DFT results

SrHf4(PO4)6 (space group R-3), at 300 K | r2SCAN meta-GGA | median phonon mean free path for heat conduction 7.9 nm | median lifetime of the phonons responsible for heat conduction 3.1 ps
rhombohedral Bi₃SbTe₆ (space group R3̄m, rhombohedral), free carriers (electrons) | r2SCAN with spin–orbit coupling (remark: The undoped crystal's own electrons and holes change the coefficient by 10 μV/K or more up to 10¹⁹ per cm³ at 300 K, up to 10¹⁹ at 600 K and up to 10²⁰ at 900 K, and the second set's often at heavier doping and lower temperature too. Those values, of which some even have their sign reversed, hang on the gap, and on giving electrons and holes the same relaxation time. r2SCAN usually makes a gap too narrow. HSE06 gives these bands a gap of 0.12 eV) | S at carrier concentration 1e+18 cm⁻³ and T = 900 K 10 μV K⁻¹ | S at carrier concentration 1e+19 cm⁻³ and T = 900 K -8 μV K⁻¹
orthorhombic Au₂Ge₄Pd₂Sr₃ (space group Immm, orthorhombic), 197Au Mössbauer spectroscopy | r2SCAN meta-GGA | quadrupole splitting ΔEQ of Au 3.86 mm/s | Au-site Vzz 35.9 ×10²¹ V/m² | gold electric field gradient (EFG) asymmetry parameter 0.29
monoclinic Cl₉K₃NaV₂ (space group C2/m, monoclinic) | r2SCAN+U+rVV10 shifted to the HSE06 gap | n(589 nm) at 41° from the a axis 1.55 | RI at 589 nm (41° from the c axis) 1.81 | nb(589 nm) 1.82
tetragonal As₂CaMnNi (space group I4̄m2, tetragonal) | r2SCAN meta-GGA | magnetic transition temperature from mean-field theory (MFT) 325 K | Weiss temperature θW 325 K | bandwidth of spin-wave excitations 89 meV
hexagonal CaOSZn (space group P6₃mc, hexagonal), mobile holes (h⁺) | HSE06 with spin–orbit coupling | S at carrier concentration 1e+18 cm⁻³ and T = 300 K 542 μV K⁻¹ | S at carrier concentration 1e+19 cm⁻³ and T = 300 K 349 μV K⁻¹ | S at carrier concentration 1e+20 cm⁻³ and T = 300 K 180 μV K⁻¹ | S at carrier concentration 1e+21 cm⁻³ and T = 300 K 58 μV K⁻¹
a-HfO₂, hafnium-site palladium (PdHf) | HSE06 hybrid DFT (remark: this method failed its lab check; a learned potential made the glass) | standard deviation over sites of the -1/-2 transition level above the valence band edge 0.36 eV | standard deviation over sites of the -2/-3 transition level above the valence band edge 0.42 eV | standard deviation over sites of the -3/-4 transition level above the valence band edge 0.47 eV
BaB4O7 (space group Pnma), holes | HSE06 with spin–orbit coupling | (S²σ/τ)_max at T = 600 K 18 ×10¹⁰ W/(m K² s) | (S²σ/τ)_max at T = 900 K 20 ×10¹⁰ W/(m K² s)
orthorhombic AuLa (space group Cmcm, orthorhombic) | r2SCAN meta-GGA | Au quadrupolar coupling magnitude 242 MHz | frequency of the uppermost Au NQR line 125 MHz
tetragonal Al₂B₂F₂O₆Sn (space group I4₁/amd, tetragonal), tin-site antimony (SbSn) | r2SCAN with HSE06 band edges (remark: further charges may be stable) | (2-/3-) level's depth below the conduction band minimum 0.39 eV
orthorhombic CuY₃Zn (space group Cmcm, orthorhombic) | r2SCAN meta-GGA | Cu-site Vzz 0.58 ×10²¹ V/m² | copper electric field gradient (EFG) asymmetry parameter 0.40 | Cu quadrupolar coupling magnitude 3.11 MHz | frequency of the uppermost Cu NQR line 1.59 MHz | Zn-site Vzz 0.19 ×10²¹ V/m² | zinc electric field gradient (EFG) asymmetry parameter 0.55
V4CSe5 (space group C2/m) | r2SCAN with spin–orbit coupling | MAE/V 0.14 MJ/m³ | magnetic anisotropy ΔE 0.079 meV per magnetic atom
Mn2IrGa (space group P4/mmm) | r2SCAN meta-GGA | Ir quadrupolar coupling magnitude 476 MHz | frequency of the uppermost Ir NQR line 238 MHz
tetragonal AuBr₆CuRb₂ (space group I4/mmm, tetragonal) | r2SCAN+rVV10 shifted to the HSE06 gap | refractive index at 589 nm 1.47
rhombohedral Bi₃S₆Sc (space group R3̄, rhombohedral) | HSE06 with spin–orbit coupling | intrinsic thermopower at 900 K with a scattering rate proportional to the density of states -334 μV K⁻¹
Cu2HgO4 (space group I41/a) | r2SCAN meta-GGA | Hg quadrupolar coupling magnitude 25.3 MHz | frequency of the uppermost Hg NQR line 12.6 MHz
tetragonal AgInS₂ (101) on top of cubic PbSe (100) | r2SCAN+rVV10 with HSE06 band edges (remark: this method missed its lab check) | CBO (AgInS₂ relative to PbSe) 0.82 eV
orthorhombic BPt₂ (space group Fddd, orthorhombic) | r2SCAN meta-GGA | spectral width of the hyperbolic regime 0.00 eV
rhombohedral ILa₆O₁₂ (space group R3̄, rhombohedral) | r2SCAN meta-GGA | net magnetization 0.0 μ_B/atom
tetragonal Co₂CrRh (space group I4̄m2, tetragonal) | r2SCAN with spin–orbit coupling | rhodium orbital moment m_orb for S ∥ c 0.047 Bohr magnetons | orbital moment of Rh for a-axis magnetisation 0.048 Bohr magnetons
monoclinic BaLiPuS₃ (space group P2₁/m, monoclinic) | HSE06 hybrid DFT | theoretical electronic band gap 1.6 eV
triclinic AgF₁₂Os₂ (space group P1̄, triclinic) | r2SCAN+rVV10 | Os-site Vzz -6.40 ×10²¹ V/m² | osmium electric field gradient (EFG) asymmetry parameter 0.76 | Os quadrupolar coupling magnitude 133 MHz | frequency of the uppermost Os NQR line 72.6 MHz
LaIrIn4 (space group Pmma) | r2SCAN meta-GGA | Ir-site Vzz -7.00 ×10²¹ V/m² | iridium electric field gradient (EFG) asymmetry parameter 0.25
Ti(CO3)2 (space group P21/c) | r2SCAN meta-GGA | S_vib at 50 K 11.7 J/(mol K)
tetragonal MgSr₅Zn₂ (space group I4/mcm, tetragonal) | r2SCAN meta-GGA | volume per atom 39 Å³/atom
CrGe/CdTe (001) Schottky contact | r2SCAN meta-GGA | γ_int 0.71 J/m²
zinc-blende GeSi (space group F-43m), Ir on Ge's site | DD-RSH-CAM | (1+/0) level relative to the valence band maximum 0.53 eV | (1+/0) level's depth below the conduction band minimum 0.48 eV | (0/1-) level relative to the valence band maximum 0.74 eV | (0/1-) level's depth below the conduction band minimum 0.27 eV
tetragonal CuAlSe₂ (110) on top of rhombohedral BiAlO₃ (112̄0) | r2SCAN+rVV10 with HSE06 band edges | CBO (CuAlSe₂ relative to BiAlO₃) 1.29 eV
hexagonal Al₃IrSc₂ (space group P6₃/mmc, hexagonal), 193Ir Mössbauer spectroscopy | r2SCAN meta-GGA | quadrupole splitting ΔEQ of Ir 0.48 mm/s | Ir-site Vzz 3.13 ×10²¹ V/m² | iridium electric field gradient (EFG) asymmetry parameter 0.00
tetragonal Fe₅TaV₄ (space group P4/mmm, tetragonal) | r2SCAN with spin–orbit coupling | orbital moment of Ta for a-axis magnetisation 0.008 Bohr magnetons
monoclinic Ba₃P₃Sn (space group P2₁/c, monoclinic) | HSE06 with spin–orbit coupling | intrinsic thermopower at 600 K with a scattering rate proportional to the density of states 625 μV K⁻¹
tetragonal Sr₂Zn (space group I4/mmm, tetragonal) | r2SCAN meta-GGA | g(EF) 0.48 per eV per atom